r²SCAN+rVV10 gives francium phosphide (FrP) (space group P212121, No. 19) a mean Bader effective charge Q_B of Fr of 0.71 e and a mean Bader effective charge Q_B of P of -0.71 e.